Relaxed structures from a DFT study of Pd on Si's site at the 90° Shockley partial in Si (Fd-3m)

They can include metastable forms and reference structures, such as a clean host or a free molecule. Learned potentials proposed many of the starting structures, and made any amorphous part.

The defect in the dipole's cell (PdSi575), relaxed in r2SCAN:
576
Lattice="18.8433 -18.9121 -0.0004 21.0148 18.9121 -0.0003 0 0 15.3992" pbc="T T T"
Si 23.084 -12.99 0.046
Si 18.67 -12.199 0.044
Si 25.258 -12.157 0.034
Si 11.921 -9.848 0.039
Si 14.162 -9.047 0.004
Si 30.713 5.797 0.048
Si 26.213 9.049 0.019
Si 28.463 9.852 0.047
Si 15.182 12.167 0.044
Si 21.007 -16.151 0.113
Si 16.553 -15.345 0.105
Si 16.453 -12.985 0.055
Si 7.456 -6.661 0.071
Si 9.691 -5.791 0.059
Si 9.688 -3.375 0.076
Si 31.78 -2.887 0.132
Si 5.06 -2.752 0.125
Si 35.358 2.757 0.117
Si 8.649 2.896 0.129
Si 30.726 3.381 0.068
Si 4.34 3.57 0.108
Si 32.944 6.666 0.056
Si 21.756 12.176 0.104
Si 17.356 12.997 0.063
Si 23.959 12.989 0.077
Si 17.249 15.351 0.117
Si 23.865 15.351 0.117
Si 19.43 16.144 0.147
Si 37.948 -0.403 0.221
Si 2.478 0.403 0.211
Si 4.735 -0.394 0.274
Si 35.689 0.4 0.274
Si 31.335 -0.608 0.536
Si 9.088 0.617 0.538
Si 29.063 -0.618 1.418
Si 11.36 0.627 1.422
Si 15.739 -0.402 1.682
Si 22.415 -0.39 1.738
Si 18.002 0.381 1.739
Si 24.678 0.402 1.679
Si 26.373 -5.925 1.836
Si 26.435 -3.587 1.794
Si 13.144 -3.476 1.824
Si 19.901 -3.543 1.818
Si 28.649 -2.9 1.78
Si 15.445 -2.746 1.814
Si 22.138 -2.738 1.805
Si 18.28 2.726 1.797
Si 24.971 2.748 1.803
Si 11.779 2.909 1.779
Si 20.515 3.515 1.8
Si 27.271 3.481 1.815
Si 13.994 3.594 1.792
Si 14.058 5.933 1.831
Si 20.628 5.862 1.827
Si 22.878 6.575 1.786
Si 16.266 6.699 1.848
Si 15.29 -9.836 1.933
Si 21.949 -9.843 1.915
Si 28.53 -9.797 1.858
Si 17.524 -9.054 1.918
Si 24.146 -9.037 1.902
Si 30.745 -6.787 1.856
Si 17.558 -6.691 1.873
Si 24.167 -6.694 1.859
Si 13.079 -5.855 1.882
Si 19.792 -5.901 1.861
Si 27.331 5.862 1.872
Si 9.691 6.799 1.854
Si 22.813 8.878 1.859
Si 16.31 9.04 1.905
Si 11.916 9.809 1.859
Si 18.521 9.848 1.903
Si 17.693 -16.137 2.037
Si 19.891 -15.345 2.028
Si 13.088 -13.015 1.987
Si 19.786 -12.99 1.976
Si 15.315 -12.207 1.974
Si 21.984 -12.196 1.964
Si 10.802 -9.025 1.964
Si 10.819 -6.621 1.968
Si 32.924 -5.982 1.97
Si 6.285 -5.904 2.003
Si 32.862 -3.65 2.044
Si 6.232 -3.524 2.037
Si 34.991 -2.758 2.049
Si 8.455 -2.656 2.038
Si 31.957 2.659 2.031
Si 5.439 2.772 2.042
Si 34.178 3.525 2.027
Si 7.569 3.662 2.041
Si 7.511 5.994 1.965
Si 29.588 6.629 1.96
Si 29.594 9.034 1.965
Si 25.034 9.813 1.957
Si 18.461 12.201 1.984
Si 25.063 12.194 2.005
Si 1.405 -0.399 2.13
Si 39.015 0.416 2.132
Si 20.673 12.942 2.074
Si 20.547 15.325 2.071
Si 22.73 16.151 2.05
Si 34.62 -0.411 2.222
Si 5.804 0.425 2.219
Si 8.082 -0.314 2.397
Si 32.339 0.322 2.396
Si 12.373 -0.305 3.416
Si 28.049 0.314 3.413
Si 25.755 -0.398 3.579
Si 14.668 0.404 3.582
Si 29.654 -3.747 3.731
Si 16.55 -3.54 3.745
Si 23.204 -3.531 3.734
Si 18.813 -2.753 3.739
Si 25.427 -2.741 3.71
Si 12.021 -2.647 3.741
Si 19.082 -0.403 3.672
Si 21.339 0.404 3.67
Si 15.001 2.748 3.708
Si 28.396 2.657 3.733
Si 21.608 2.755 3.73
Si 17.225 3.535 3.726
Si 23.867 3.55 3.736
Si 10.777 3.759 3.73
Pd 21.87 9.973 3.703
Si 18.638 -9.84 3.848
Si 25.231 -9.824 3.832
Si 20.854 -9.048 3.835
Si 27.43 -9.049 3.785
Si 14.194 -6.667 3.811
Si 20.886 -6.69 3.791
Si 27.43 -6.729 3.765
Si 29.65 -6.052 3.769
Si 16.45 -5.902 3.793
Si 23.101 -5.887 3.778
Si 17.334 5.893 3.763
Si 23.959 5.915 3.769
Si 10.787 6.064 3.766
Si 13.007 6.741 3.761
Si 19.559 6.691 3.752
Si 26.213 6.677 3.8
Si 19.708 9.038 3.771
Si 13.021 9.06 3.784
Si 26.224 9.059 3.849
Si 15.224 9.836 3.828
Si 16.453 -12.985 3.905
Si 23.085 -12.989 3.896
Si 18.67 -12.199 3.894
Si 25.258 -12.157 3.884
Si 11.922 -9.847 3.887
Si 14.163 -9.047 3.853
Si 7.463 -6.656 3.914
Si 9.696 -5.788 3.904
Si 9.691 -3.371 3.924
Si 30.725 3.382 3.918
Si 30.713 5.798 3.897
Si 32.944 6.667 3.905
Si 28.471 9.858 3.886
Si 15.18 12.17 3.889
Si 17.353 13.003 3.907
Si 23.965 13.026 3.944
Si 21.006 -16.146 3.961
Si 16.553 -15.344 3.954
Si 31.78 -2.886 3.981
Si 5.072 -2.735 3.975
Si 35.356 2.762 3.966
Si 8.65 2.899 3.978
Si 4.34 3.571 3.957
Si 17.247 15.357 3.966
Si 23.873 15.383 3.97
Si 19.421 16.17 3.982
Si 4.74 -0.382 4.123
Si 37.944 -0.385 4.062
Si 2.48 0.41 4.058
Si 35.686 0.407 4.122
Si 21.75 12.271 4.112
Si 31.336 -0.608 4.385
Si 9.091 0.62 4.385
Si 29.064 -0.618 5.268
Si 11.362 0.63 5.271
Si 15.744 -0.396 5.532
Si 24.677 0.405 5.527
Si 26.435 -3.587 5.643
Si 28.65 -2.9 5.629
Si 22.416 -0.389 5.589
Si 18.008 0.396 5.59
Si 18.289 2.746 5.65
Si 11.782 2.913 5.628
Si 13.998 3.6 5.641
Si 28.532 -9.798 5.706
Si 30.746 -6.787 5.705
Si 17.558 -6.691 5.723
Si 24.168 -6.694 5.708
Si 13.08 -5.853 5.731
Si 19.792 -5.901 5.711
Si 26.374 -5.925 5.685
Si 13.146 -3.473 5.673
Si 19.901 -3.542 5.668
Si 15.448 -2.741 5.663
Si 22.138 -2.737 5.655
Si 24.971 2.751 5.651
Si 27.271 3.485 5.665
Si 20.524 3.556 5.655
Si 14.07 5.94 5.678
Si 20.631 5.918 5.688
Si 27.33 5.867 5.719
Si 16.281 6.71 5.695
Si 9.692 6.799 5.703
Si 22.829 6.793 5.654
Si 16.348 9.055 5.724
Si 22.822 9.195 5.715
Si 11.918 9.809 5.704
Si 18.577 9.86 5.71
Si 13.087 -13.012 5.836
Si 19.786 -12.99 5.826
Si 15.315 -12.206 5.824
Si 21.985 -12.196 5.814
Si 15.29 -9.836 5.783
Si 21.949 -9.842 5.765
Si 17.524 -9.053 5.768
Si 10.803 -9.023 5.812
Si 24.146 -9.037 5.752
Si 10.821 -6.619 5.816
Si 32.925 -5.981 5.818
Si 7.512 5.994 5.814
Si 29.589 6.631 5.808
Si 29.595 9.036 5.809
Si 25.097 9.881 5.766
Si 18.46 12.216 5.823
Si 25.114 12.247 5.845
Si 17.692 -16.135 5.888
Si 19.891 -15.345 5.879
Si 6.324 -5.873 5.851
Si 32.862 -3.649 5.893
Si 6.246 -3.502 5.886
Si 34.989 -2.754 5.898
Si 8.467 -2.643 5.888
Si 31.957 2.661 5.88
Si 5.439 2.774 5.893
Si 34.176 3.529 5.876
Si 7.57 3.663 5.89
Si 20.615 13.114 5.934
Si 20.518 15.441 5.936
Si 22.735 16.175 5.904
Si 1.411 -0.381 5.983
Si 39.012 0.418 5.985
Si 34.621 -0.407 6.072
Si 5.807 0.429 6.072
Si 8.087 -0.305 6.247
Si 32.339 0.323 6.245
Si 12.375 -0.303 7.266
Si 28.049 0.315 7.261
Si 25.755 -0.396 7.426
Si 14.669 0.407 7.432
Si 19.084 -0.399 7.521
Si 21.339 0.411 7.517
Si 27.431 -9.051 7.632
Si 20.886 -6.69 7.641
Si 27.432 -6.731 7.613
Si 29.651 -6.052 7.617
Si 16.45 -5.901 7.643
Si 23.102 -5.888 7.628
Si 29.655 -3.747 7.58
Si 16.551 -3.538 7.594
Si 23.205 -3.531 7.583
Si 18.813 -2.75 7.588
Si 25.427 -2.74 7.559
Si 12.024 -2.644 7.591
Si 28.396 2.658 7.581
Si 15.001 2.751 7.558
Si 21.608 2.765 7.575
Si 17.224 3.542 7.578
Si 23.859 3.58 7.562
Si 10.778 3.76 7.579
Si 17.332 5.899 7.62
Si 23.947 5.961 7.589
Si 10.789 6.065 7.614
Si 13.01 6.742 7.608
Si 19.545 6.709 7.623
Si 26.211 6.691 7.64
Si 13.032 9.062 7.622
Si 23.085 -12.987 7.746
Si 18.67 -12.199 7.745
Si 25.259 -12.157 7.733
Si 11.922 -9.846 7.736
Si 18.637 -9.839 7.699
Si 25.232 -9.824 7.681
Si 14.163 -9.046 7.703
Si 20.854 -9.048 7.686
Si 14.194 -6.666 7.66
Si 30.713 5.799 7.745
Si 19.582 9.069 7.676
Si 26.231 9.071 7.693
Si 15.238 9.837 7.66
Si 21.783 9.89 7.702
Si 28.479 9.866 7.73
Si 15.177 12.17 7.738
Si 21.006 -16.142 7.814
Si 16.553 -15.343 7.806
Si 16.454 -12.984 7.755
Si 7.475 -6.648 7.767
Si 9.705 -5.784 7.756
Si 9.695 -3.367 7.775
Si 31.78 -2.887 7.83
Si 5.069 -2.738 7.826
Si 35.352 2.77 7.817
Si 8.651 2.901 7.828
Si 30.726 3.383 7.767
Si 4.341 3.573 7.808
Si 32.944 6.668 7.755
Si 21.749 12.247 7.802
Si 17.348 13.003 7.752
Si 23.969 13.016 7.778
Si 17.244 15.359 7.813
Si 23.871 15.374 7.818
Si 37.934 -0.358 7.927
Si 2.482 0.415 7.914
Si 19.403 16.209 7.857
Si 4.739 -0.383 7.974
Si 35.677 0.417 7.976
Si 31.337 -0.608 8.234
Si 9.091 0.623 8.237
Si 29.065 -0.619 9.115
Si 11.362 0.629 9.121
Si 15.744 -0.396 9.381
Si 22.416 -0.386 9.435
Si 18.007 0.395 9.439
Si 24.675 0.416 9.366
Si 26.376 -5.929 9.533
Si 26.438 -3.591 9.489
Si 13.147 -3.472 9.524
Si 19.901 -3.541 9.516
Si 28.651 -2.901 9.479
Si 15.448 -2.741 9.513
Si 22.138 -2.736 9.502
Si 18.287 2.744 9.499
Si 24.965 2.769 9.485
Si 11.779 2.911 9.479
Si 27.269 3.49 9.509
Si 13.994 3.597 9.492
Si 20.523 3.552 9.506
Si 14.058 5.935 9.53
Si 20.63 5.912 9.543
Si 16.264 6.705 9.549
Si 22.859 6.712 9.544
Si 11.922 9.808 9.547
Si 15.289 -9.836 9.634
Si 21.951 -9.842 9.615
Si 28.535 -9.797 9.552
Si 17.523 -9.053 9.619
Si 24.149 -9.038 9.601
Si 30.745 -6.788 9.555
Si 17.558 -6.691 9.573
Si 24.169 -6.695 9.557
Si 13.082 -5.853 9.582
Si 19.792 -5.9 9.561
Si 27.328 5.871 9.564
Si 9.693 6.799 9.551
Si 16.288 9.049 9.596
Si 22.898 9.075 9.61
Si 18.481 9.859 9.604
Si 25.126 9.857 9.634
Si 17.694 -16.13 9.743
Si 19.892 -15.341 9.731
Si 13.087 -13.011 9.687
Si 19.787 -12.987 9.676
Si 15.315 -12.206 9.674
Si 21.986 -12.195 9.665
Si 10.805 -9.022 9.661
Si 10.824 -6.618 9.668
Si 32.923 -5.983 9.669
Si 6.317 -5.881 9.698
Si 32.859 -3.651 9.744
Si 6.244 -3.509 9.736
Si 34.986 -2.757 9.748
Si 8.465 -2.645 9.738
Si 31.957 2.66 9.73
Si 5.439 2.773 9.744
Si 34.176 3.53 9.729
Si 7.569 3.663 9.741
Si 7.512 5.994 9.664
Si 29.588 6.634 9.655
Si 29.598 9.038 9.658
Si 18.444 12.213 9.675
Si 25.105 12.228 9.69
Si 20.636 13.022 9.728
Si 1.408 -0.39 9.831
Si 39.016 0.426 9.842
Si 20.53 15.376 9.757
Si 22.729 16.163 9.751
Si 34.618 -0.409 9.922
Si 5.806 0.427 9.922
Si 8.086 -0.308 10.097
Si 32.337 0.323 10.096
Si 12.373 -0.305 11.116
Si 28.051 0.315 11.107
Si 25.758 -0.4 11.262
Si 14.667 0.404 11.282
Si 29.654 -3.748 11.431
Si 16.55 -3.54 11.444
Si 23.205 -3.533 11.43
Si 18.813 -2.753 11.437
Si 25.428 -2.743 11.4
Si 12.023 -2.646 11.441
Si 19.083 -0.402 11.37
Si 21.339 0.405 11.366
Si 14.998 2.748 11.408
Si 28.397 2.659 11.427
Si 21.609 2.756 11.425
Si 17.221 3.537 11.428
Si 23.87 3.545 11.425
Si 10.775 3.757 11.43
Si 18.637 -9.84 11.548
Si 25.235 -9.824 11.531
Si 20.854 -9.048 11.535
Si 27.435 -9.05 11.483
Si 14.194 -6.666 11.512
Si 20.886 -6.69 11.49
Si 27.432 -6.73 11.465
Si 29.651 -6.053 11.469
Si 16.45 -5.902 11.493
Si 23.102 -5.889 11.476
Si 17.325 5.894 11.468
Si 23.968 5.909 11.461
Si 10.783 6.062 11.466
Si 13.002 6.739 11.46
Si 19.539 6.697 11.474
Si 26.221 6.678 11.498
Si 13.006 9.06 11.482
Si 19.572 9.056 11.52
Si 15.2 9.835 11.525
Si 21.783 9.854 11.537
Si 16.453 -12.984 11.607
Si 23.086 -12.989 11.596
Si 18.67 -12.199 11.595
Si 25.26 -12.157 11.583
Si 11.917 -9.846 11.589
Si 14.16 -9.046 11.554
Si 7.47 -6.653 11.616
Si 9.701 -5.786 11.606
Si 9.693 -3.37 11.626
Si 30.726 3.383 11.615
Si 30.713 5.8 11.593
Si 32.943 6.668 11.605
Si 26.252 9.059 11.552
Si 28.488 9.86 11.587
Si 15.173 12.169 11.59
Si 21.752 12.213 11.636
Si 17.345 13.004 11.607
Si 23.966 13.001 11.624
Si 21.007 -16.148 11.664
Si 16.552 -15.344 11.658
Si 31.78 -2.888 11.682
Si 5.064 -2.746 11.675
Si 35.356 2.761 11.667
Si 8.648 2.898 11.678
Si 4.341 3.571 11.658
Si 17.243 15.356 11.664
Si 23.868 15.362 11.665
Si 19.419 16.165 11.691
Si 4.737 -0.389 11.823
Si 37.944 -0.389 11.768
Si 2.48 0.407 11.762
Si 35.685 0.405 11.824
Si 31.335 -0.609 12.086
Si 9.089 0.619 12.087
Si 29.062 -0.617 12.966
Si 11.359 0.627 12.971
Si 15.742 -0.399 13.231
Si 24.684 0.385 13.213
Si 26.434 -3.584 13.34
Si 28.649 -2.899 13.328
Si 22.417 -0.396 13.282
Si 18.005 0.389 13.289
Si 18.285 2.738 13.348
Si 24.983 2.722 13.33
Si 11.777 2.909 13.328
Si 13.991 3.594 13.341
Si 28.53 -9.798 13.409
Si 30.745 -6.788 13.408
Si 17.558 -6.692 13.423
Si 24.168 -6.694 13.407
Si 13.078 -5.855 13.433
Si 19.792 -5.903 13.41
Si 26.374 -5.923 13.383
Si 13.145 -3.474 13.374
Si 19.901 -3.545 13.366
Si 15.446 -2.744 13.363
Si 22.138 -2.742 13.351
Si 20.521 3.54 13.355
Si 27.275 3.479 13.36
Si 14.054 5.932 13.38
Si 20.629 5.899 13.391
Si 27.337 5.862 13.417
Si 16.259 6.699 13.399
Si 22.862 6.687 13.393
Si 9.69 6.798 13.403
Si 16.281 9.043 13.443
Si 22.897 9.05 13.442
Si 11.915 9.808 13.41
Si 18.473 9.85 13.447
Si 13.086 -13.015 13.537
Si 19.786 -12.991 13.526
Si 15.313 -12.206 13.524
Si 21.985 -12.197 13.514
Si 15.288 -9.836 13.483
Si 21.95 -9.843 13.464
Si 17.522 -9.054 13.468
Si 10.8 -9.024 13.518
Si 24.149 -9.037 13.45
Si 10.818 -6.62 13.52
Si 32.925 -5.983 13.523
Si 6.31 -5.888 13.548
Si 7.511 5.993 13.515
Si 29.592 6.629 13.507
Si 29.592 9.034 13.518
Si 25.12 9.844 13.483
Si 18.445 12.204 13.525
Si 25.099 12.215 13.541
Si 17.693 -16.142 13.591
Si 19.891 -15.348 13.58
Si 32.862 -3.651 13.596
Si 6.239 -3.515 13.586
Si 34.992 -2.759 13.601
Si 8.461 -2.65 13.588
Si 31.956 2.659 13.58
Si 5.439 2.77 13.594
Si 34.178 3.524 13.578
Si 7.569 3.661 13.591
Si 20.644 12.99 13.579
Si 20.535 15.349 13.607
Si 22.729 16.15 13.6
Si 1.408 -0.4 13.68
Si 39.014 0.408 13.687
Si 34.62 -0.412 13.773
Si 5.803 0.422 13.772
Si 8.084 -0.311 13.947
Si 32.339 0.322 13.946
Si 12.37 -0.308 14.966
Si 28.049 0.313 14.961
Si 25.754 -0.398 15.126
Si 14.665 0.401 15.131
Si 19.081 -0.408 15.219
Si 21.339 0.393 15.213
Si 27.429 -9.048 15.335
Si 20.886 -6.69 15.34
Si 27.429 -6.728 15.314
Si 29.649 -6.052 15.319
Si 16.449 -5.904 15.343
Si 23.101 -5.888 15.327
Si 29.653 -3.746 15.28
Si 16.549 -3.542 15.294
Si 23.204 -3.531 15.282
Si 18.812 -2.757 15.287
Si 25.427 -2.741 15.259
Si 12.019 -2.649 15.291
Si 14.996 2.744 15.257
Si 21.61 2.739 15.27
Si 28.397 2.655 15.282
Si 17.218 3.53 15.277
Si 23.881 3.496 15.255
Si 10.775 3.757 15.28
Si 23.991 5.84 15.273
Si 17.323 5.886 15.315
Si 10.784 6.062 15.316
Si 13.004 6.739 15.311
Si 19.536 6.683 15.321
Si 26.219 6.666 15.346
Si 13.017 9.059 15.338
Si 18.637 -9.84 15.397
Si 25.231 -9.824 15.382
Si 20.854 -9.048 15.384
Si 14.193 -6.667 15.361
Si 19.568 9.043 15.354
Si 15.219 9.833 15.383
Si 21.783 9.813 15.373
